Calculated properties

Compound & Symmetry & System & Functional & Result \\
\hline
Sn4Pd2Ir & #166 & (11-20) face, 10.5 Å thin film & PET-OMat-S (machine-learned potential) & surface formation energy 0.82 J/m2 \\
Pt4Pd2FeCr & #123 & - & MS-PBEl & net spin moment 0.95 μB/atom \\
Pb3SeTe2 & #71 & (001) face, 20.1 Å thin film & MGGAC & ionisation energy 5.00 eV \\
Cu2Au4Ag4Mn & #8 & - & HISS & density of electronic states g(E) within roughly 0.4 eV on either side of the Fermi level 0.221 states/eV per atom; spin polarization near the Fermi level -4.59 %; maximum local spin moment 4.598 μB \\